Computed values

According to r2SCAN meta-GGA, AgCuO₄ (space group Amm2, no. 38) has an average DOS within approximately ±0.2 eV of the Fermi level of 0.666 states/eV per atom. At the SCAN level, GeSSe (space group P2/m) (on the lattice of SnSSe) shows a calculated energy gap of 0.00 eV. According to DFT (PBEsol), LaTaO₄ (space group P-4m2, no. 115) has a hole conductivity effective mass (directional harmonic mean) of 6.512 m_e. At the DFT (PBE) level, zinc-blende HfC (under uniaxial strain of -1.5% in the [001] direction) (remark: doubtful) shows a hole conductivity effective mass (directional harmonic mean) of 0.729 m_e.